Formula; Symmetry; Case; Theory; Result
Cu3Au-type Pd₃Sn; -; +3% equibiaxial strain in (110); PBEsol; softest optical mode frequency at q = 0 (negative if unstable) 94.47 1/cm
hexagonal intermetallic BaAgSn; P6₃/mmc; -; PBEsol; "softest optical mode frequency at q = 0 (negative if unstable) 49.01 1/cm; e-ph resistivity at 300 K (I ∥ ab) 61.36 μΩ-cm; c-axis resistivity due to electron-phonon scattering at 300 K 195.8 μΩ-cm; electron-phonon coupling strength λ 0.857; electron mean free path at 300 K 2.727 nm"
tetragonal intermetallic HfV₅W₂; I4/mmm; -; HSE06; enthalpy of formation 0.12 eV atom⁻¹
monoclinic titanium tantalum carbide TiTa₂C₃; C2/m; -; r²SCAN+SOC; average volume per atom 10.8 A^3/atom